Simulation summary

| Formula | Case | Functional | Remark | Arrhenius activation energy of the reaction from the adsorbed state (250 °C) [eV] | Log10 of the rate constant of the reaction from the adsorbed state in s⁻¹ (250 °C) | Log10 of the reverse rate constant in s⁻¹ (250 °C) | Arrhenius activation energy of desorption of the gaseous product (250 °C) [eV] | Log10 of the rate constant of desorption of the gaseous product in s⁻¹ (250 °C) | Log10 of the reaction probability per collision (250 °C) |
|---|---|---|---|---|---|---|---|---|---|
| amorphous HfO2 surface bearing 6.7 OH groups per nm² | reaction O-H* + HfCl4 → O-HfCl3* + HCl at a full inhibitor layer of trichloro(propyl)silane (bound by Si(nPr)Cl3 + H* → SiC3H7Cl2* + HCl; 2.5 per nm²), less one molecule per cell,, cell footprint 1.19 nm², gas pressure set to 10 Pa | transition-state theory on rev-vdW-DF2//r²SCAN+rVV10 | not checked against measurements; one patch of a glass that a learned potential made; with estimated vibrations | 0.87 | 4.8 | 8.3 | 0.18 | 12.5 | -0.1 |